First-principles data

Task: estimate the DFT-PBEsol result for N substituting for O (site 1 of 3) in Mg4CoO5 in R-3m (20% N).
Answer: net spin magnetisation per cell 0.000 Bohr magnetons and largest on-site spin moment 0.000 Bohr magnetons

Task: estimate the SCAN result for a neutral missing O atom (VO) (site 8 of 8) in Ba3Al2TiO8 in #8 (28-site supercell, all Δμ = 0 relative to the elemental phases) (remark: doubtful: it includes the strain energy of another functional's geometry).
Answer: defect formation energy 6.30 eV

Q: What does DFT-PBE give for a thin (001)-oriented layer of silicon dioxide (thickness ≈ 7 Å, Se substituted for the outermost O)?
A: The ionization potential (IP) is 6.44 eV.

Q: What does DFT-PBE give for Cu2Sb-type manganese aluminum germanide?
A: The electronic density of states near the Fermi level (within about 0.4 eV) is 0.490 states/eV per atom, the spin polarisation of the electronic states near the Fermi level is -32.43 % and the largest on-site spin moment is 1.794 Bohr magnetons.
In the lab, it shows an ordered moment of 1.7 μB (Cu2Sb type, for Mn, M(I) site).